Calculated properties

amorphous InGaZnO4 of low density (4.75 g/cm³), Zn atom (bonded to 3 O at 1.88 to 1.93 Å), defect-free, quenched sample 6 | r2SCAN (remark: such values missed their lab check; a learned potential made the glass) | ⁶⁷Zn NQCC (C_Q): 52.3 MHz | quadrupole asymmetry parameter η: 0.25